Benchmark for messelite (Ca2Fe(PO4)2·2H2O)

### Density
| source | value | notes |
|---|---|---|
| r2SCAN+U | 3.17 g/cm³ | calculated |
| measured | 3.16 g/cm³ | messelite, measured specific gravity |